DFT results

Ca₂(CN₂)F₂ (P3̄m1, no. 164) / HSE06+D3 / theoretical Eg^dir: 5.43 eV / calculated density: 2.69 g cm⁻³ / E_hull (compound itself excluded from the hull): 12 meV atom⁻¹
YInTe₂ (R3̄m, no. 166) / hybrid DFT (HSE06) (remark: without LO-TO splitting) / highest-frequency Γ mode without LO–TO splitting: 179 1/cm